Simulation summary

zinc blende GaP (F-43m, cubic), O_{P}–Cd_{Ga} center, charge 0, atom: P with 3 Ga at 2.32 to 2.35 Å and 1 Cd at 2.50 Å, 2.5 Å from the defect
functional: PBEsol ΔSCF on r2SCAN geometries
remark: such values missed their lab check, which had only other elements; one k-point can split like atoms by about 0.3 eV
core-level P 2p binding-energy shift (relative to the perfect crystal): -0.34 eV